DFT-PBEsol predicts that tetragonal ordered Hf0.5Zr0.5N [P4/mmm] (+2% biaxial strain in the (001) plane) has a volume of 12.0 Å³ per atom.
HSE06@PBE predicts that AsAl2BN4 [Cm] (at 6 GPa) has a computed band gap of 1.56 eV.
DFT (r2SCAN) predicts that orthorhombic silver(I) sulfate [Fddd] (-3% biaxial strain in the (100) plane, other dimensions held) has a hole mass (harmonic mean over directions) of 1.313 m_e, an energy relative to the unstrained cell of 16.20 meV/atom and a mean in-plane stress, positive in tension of -6.281 GPa.
WC predicts that orthorhombic Ta4C3N [Fmm2] (+3.38% shear strain between [100] and [010]) has a density of states at the Fermi level of 0.610 states/eV per atom.
SevenNet-0 (machine-learned potential) predicts that tetragonal Mo2Pt2Cu [I4mm] has a shear modulus (Hill average) of 55.25 GPa, a Young's modulus (Hill average) of 152.8 GPa, an elastic constant C11 of 309.1 GPa, an elastic constant C12 of 174.8 GPa, an elastic constant C13 of 187.6 GPa and an elastic constant C33 of 246.3 GPa.
DFT (r2SCAN) gives orthorhombic SRO214 [Fmmm] a formation energy of -2.37 eV per atom.
DFT-PBEsol predicts that monoclinic ZrTi2PtSi4 [Pm] (-1% biaxial strain in the (001) plane) has a longest distance from Pt to its first shell of neighbours of 2.940 Å and a strain normal to the (001) plane of 2.115 %.
DFT-PBEsol predicts that rhombohedral ordered In0.75Ga0.25P [R3m] has a formation energy of -0.23 eV per atom.
PBE+D3(BJ) predicts that trigonal zirconium(IV) telluride [P-3m1] has a density of states within about 0.2 eV of the Fermi level of 0.338 states/eV per atom, a mean Fermi velocity of 5.354 10⁵ m/s, a Drude plasma energy (mean over directions) of 3.119 eV, a Drude plasma energy (in the basal plane) of 3.511 eV, a Drude plasma energy (along c) of 2.130 eV and a resistivity times mean free path, ρλ (mean over directions) of 28.66 10⁻¹⁶ Ω m².
DFT-PBE predicts that HfVOs4 [P63/mmc] has a magnetic moment of 0.00 μB per atom.
LAK predicts that tetragonal W2TeO9 [P4/mmm] (+2% biaxial strain in the (001) plane) has a volume of 14.2 Å³ per atom.
DFT (r2SCAN) predicts that trigonal ordered In0.25Sc0.25Al0.5N [P3m1] (+1% biaxial strain in the (10-10) plane) has a hole mass (harmonic mean over directions) of 0.822 m_e, an energy relative to the unstrained cell of 2.376 meV/atom and a mean in-plane stress, positive in tension of 2.989 GPa.
SCAN predicts that tetragonal SrPbTi2O6 [P4/mmm] has a computed smallest direct gap of 2.497 eV.
DFT-PBEsol predicts that beta-iron tetraphosphide (-1.5% biaxial strain in the (001) plane) has an electron effective mass of 0.58 electron masses.
rev-vdW-DF2 gives orthorhombic ordered Si0.5Ge0.125Sn0.375 [Cmm2] (+1.6% biaxial strain in the (001) plane, other dimensions held) a density of states within about 0.2 eV of the Fermi level of 0.032 states/eV per atom.
GLLB-SC predicts that a sheet of SnGeSe2 (+2.4% biaxial strain in its plane) has an electron effective mass of 0.26 electron masses.
PBE0@PBE gives Si2COS [Cc] (-0.8% uniaxial strain along [010]) a computed band gap of 4.48 eV.
PBE+U gives monoclinic RbNiMn3O8 [C2/m] a lattice constant a of 10.15 Å, a lattice constant b of 5.773 Å, a lattice constant c of 7.694 Å and a β of the conventional cell of 115.5 °.
DFT-PBEsol gives alpha-gallium(III) arsenate (-0.8% biaxial strain in the (10-10) plane) an energy relative to the unstrained cell of 0.585 meV/atom and a mean in-plane stress, positive in tension of -0.597 GPa.
DFT-PBE predicts that trigonal ordered PbS0.125Se0.5Te0.375 [P3m1] has an electron effective mass of 0.54 electron masses.
DFT-PBEsol predicts that tetragonal tantalum heminitride [I41/amd] has a density of states within about 0.2 eV of the Fermi level of 0.397 states/eV per atom.
DFT-PBEsol predicts that tetragonal ordered In0.25Ga0.25Al0.5N [P-42m] (+1% biaxial strain in the (001) plane) has a static dielectric constant of 10.2.
rVV10 gives w-aluminium nitride a formation energy of -1.54 eV per atom. Experiment gives AlN (P63mc) a formation enthalpy of -318 kJ/mol (298.15 K).
DFT-PBEsol predicts that monoclinic CoNi3Ge4 [Pm] has a formation energy of -0.37 eV per atom.